crystal	symmetry	theory	volume at 300 K with vibrations by r2SCAN [Å³ per atom]
MgCo2O4	P4122	r2SCAN, at 300 K with vibrations	9.75
SrCu4Sn2	I4/mcm	r2SCAN, at 300 K with vibrations	18.81